compound  system  method  remark  result
hydroxylated α-cristobalite SiO2(101) surface with a single-silanol density of 4.9 OH/nm²  etch step (*O)3SiF + HF(g) → (*O)2SiF2 + *OH (HF breaking the Si-O back bond, with a neighbouring group of the surface as the proton's relay), A = 1.63 nm² per surface cell  transition-state theory on r²SCAN+rVV10  this method missed its lab check on barriers  log10 of the rate per vacant site in s⁻¹ for barrier crossing from the gas phase, 1 Torr and 250 °C -10.0; log10 of the rate per vacant site in s⁻¹ for barrier crossing from the gas phase, 1 Torr and 600 °C -5.4; log10 of the kinetic constant in s⁻¹ for the adsorbed molecule passing over the barrier at 25 °C -19.0; log10 of the kinetic constant in s⁻¹ for the adsorbed molecule passing over the barrier at 250 °C -5.9; log10 of the kinetic constant in s⁻¹ for the adsorbed molecule passing over the barrier at 600 °C 1.1
clean Si(111)-2×2 with adatoms  reaction SiH3Cl(g) → SiH3* + Cl* (dissociative adsorption; SiH3 goes to the Si rest atom and Cl to the Si adatom) at an adatom and the nearest rest atom (bare Si and bare Si), lateral cell size 1.54 nm²  transition-state theory on HSE06-D3(BJ)//r²SCAN+rVV10  r2SCAN+rVV10 missed its lab check on barriers  base-10 logarithm of the forward reaction rate (s⁻¹ per vacant site) for the gaseous reactant at 1 Torr and 400 °C 4.3; base-10 logarithm of the forward reaction rate (s⁻¹ per vacant site) for the gaseous reactant at 1 Torr and 600 °C 3.8; base-10 logarithm of the forward reaction rate (s⁻¹ per vacant site) for the gaseous reactant at 1 Torr and 800 °C 3.5; base-10 logarithm of the forward reaction rate (s⁻¹ per vacant site) for the gaseous reactant at 1 Torr and 1000 °C 3.4; base-10 log of the elementary-step rate constant, in s⁻¹, from the adsorbed initial state at 400 °C 10.5; base-10 log of the elementary-step rate constant, in s⁻¹, from the adsorbed initial state at 600 °C 10.7
Si0.5Ge0.5(100)-(2×1) with one F per dimer atom  etch step F2(g) → F (on a further Ge) + F (on its neighbour Ge and a further Ge), with the surface's Ge-Ge parted (the first reaction of F2 near the Si-Ge back bond of (*Ge)(*Si)SiF2; once the site has reacted with 1 F2), initial bonded neighbors of one Si at the site: F 1.59 Å, F 1.59 Å, Si 2.34 Å, Ge 2.38 Å, 1.22 nm² slab cell  transition-state theory on HSE06-D3(BJ)//r²SCAN+rVV10  r2SCAN+rVV10 missed its lab check on barriers; another bond may react more easily; one random arrangement of the alloy; the saddle may be that of another motion  log10 of the rate per vacant site in s⁻¹ for barrier crossing from the gas phase, 1 Torr and 25 °C 1.8; log10 of the rate per vacant site in s⁻¹ for barrier crossing from the gas phase, 1 Torr and 250 °C 2.4; log10 of the rate per vacant site in s⁻¹ for barrier crossing from the gas phase, 1 Torr and 600 °C 2.9